First-principles data

Pd3Au2AgSn6 in C2/m, (100) surface plane, 19.8-Å-thick slab by HISS => work function 4.51 eV